slab model of the orthorhombic Pca21 Hf0.5Zr0.5O2 (111) surface (free-standing, 8 cation layers), polar axis c, Hf and Zr in alternate planes, with 4 H2O taken up on each face and 1 × (H⁺ taken off on the positive face and H⁺ added on the negative face) per 45 Å² cell | r²SCAN+rVV10 (remark: not checked against measurements) | relative change in interlayer spacing from the bulk value for cation layers 1 and 2 (layer 1 at the positive face of the polarisation): -0.6 % | relative change in interlayer spacing from the bulk value for cation layers 2 and 3 (layer 1 at the positive face of the polarisation): -0.3 % | relative change in interlayer spacing from the bulk value for cation layers 3 and 4 (layer 1 at the positive face of the polarisation): -0.1 % | relative change in interlayer spacing from the bulk value for cation layers 4 and 5 (layer 1 at the positive face of the polarisation): 0.0 % | relative change in interlayer spacing from the bulk value for cation layers 5 and 6 (layer 1 at the positive face of the polarisation): 0.1 % | relative change in interlayer spacing from the bulk value for cation layers 6 and 7 (layer 1 at the positive face of the polarisation): 0.0 %
slab model of the orthorhombic Pca21 HfO2 (111) surface (free-standing, 5 cation layers), polar axis c, with 1 × (O replaced by 2 Cl) on each face per 45 Å² cell | r²SCAN+rVV10 (remark: not checked against measurements) | relative change in interlayer spacing from the bulk value for cation layers 1 and 2 (layer 1 at the positive face of the polarisation): 1.2 % | relative change in interlayer spacing from the bulk value for cation layers 2 and 3 (layer 1 at the positive face of the polarisation): 1.0 % | relative change in interlayer spacing from the bulk value for cation layers 3 and 4 (layer 1 at the positive face of the polarisation): 1.3 % | relative change in interlayer spacing from the bulk value for cation layers 4 and 5 (layer 1 at the positive face of the polarisation): 1.9 %
free-standing (101) slab of tetragonal (P42/nmc) ZrO2 with 5 cation layers, indexed on a 3.6 × 3.6 × 5.2 Å cell, at +3% biaxial strain, bare | r²SCAN+rVV10 (remark: this method missed its lab check; it may have no barrier to the lower form; only metastable) | interlayer relaxation between cation layers 1 and 2 relative to the bulk (numbered from the surface, averaged over both faces): -1.1 % | interlayer relaxation between cation layers 2 and 3 relative to the bulk (numbered from the surface, averaged over both faces): 0.0 %
a free-standing (0001) film of 8 cation layers cut from α (corundum, R-3c) Al2O3, indexed on a 4.8 × 4.8 × 13.0 Å cell, with 1 × (O replaced by 2 Cl) on each face per 20 Å² cell | r²SCAN+rVV10 (remark: not checked against measurements) | interlayer relaxation between cation layers 1 and 2 relative to the bulk (numbered from the surface, averaged over both faces): -1.7 % | interlayer relaxation between cation layers 2 and 3 relative to the bulk (numbered from the surface, averaged over both faces): 2.6 % | interlayer relaxation between cation layers 3 and 4 relative to the bulk (numbered from the surface, averaged over both faces): -0.5 % | interlayer relaxation between cation layers 4 and 5 relative to the bulk (numbered from the surface, averaged over both faces): 0.0 %